## Hf6RhSn2 [P-62m], neutral Sn on the Hf site (13-fold site), periodic cell with 27 atoms
HSE06 hybrid DFT results
average DOS within approximately ±0.4 eV of the Fermi level: 0.554 states/eV per atom

## TaNb5C3 [R3]
TM results
remark: doubtful: the average over energy may be far from the value at the Fermi level itself, and can even change the other way
average DOS within approximately ±0.4 eV of the Fermi level: 0.437 states/eV per atom

## Sc4RuInGa2 [R-3m], Zr at the Sc position (14-fold site), 1 out of 16
HSE06 hybrid DFT results
average DOS within approximately ±0.4 eV of the Fermi level: 0.320 states/eV per atom

## ZnNbF6 [P312]
BEEF-vdW results
average DOS within approximately ±0.4 eV of the Fermi level: 0.978 states/eV per atom

## LaPt3Sb [I4mm], neutral Sb interstitial, 25-atom cell
rev-vdW-DF2 results
average DOS within approximately ±0.4 eV of the Fermi level: 0.481 states/eV per atom

## Ba5Ga5Sn [P-6m2], Si substituting for Ga (3-fold site), 1 in 20
DFT (PBEsol) results
average DOS within approximately ±0.4 eV of the Fermi level: 0.410 states/eV per atom

## Ru11Rh3 [P3m1], Cu at the Rh position (site 2 of 3), 16.7% Cu substitution
HSE06 hybrid DFT results
remark: doubtful: the differences between the cells may be largely numerical noise or rounding
average DOS within approximately ±0.4 eV of the Fermi level: 0.698 states/eV per atom

## Y2ScTe2 [P4/mbm]
r2SCAN meta-GGA results
average DOS within approximately ±0.4 eV of the Fermi level: 0.879 states/eV per atom

## Ni6BSi2 [P31m], neutral Ni vacancy (13-fold site), 27-atom cell
MS-B86bl results
average DOS within approximately ±0.4 eV of the Fermi level: 0.465 states/eV per atom

## cubic Laves phase NbCo2, Ir at the Nb position, 1 out of 8
r2SCAN meta-GGA results
average DOS within approximately ±0.4 eV of the Fermi level: 1.074 states/eV per atom
spin polarization ratio near the Fermi energy: -16.14 %

## Sc3CuZn3Si2 [P31m]
HSE06 hybrid DFT results
average DOS within approximately ±0.4 eV of the Fermi level: 0.225 states/eV per atom

## MgAu8Al2 [P-1], neutral Mg self-interstitial, periodic cell with 33 atoms
r2SCAN meta-GGA results
average DOS within approximately ±0.4 eV of the Fermi level: 0.221 states/eV per atom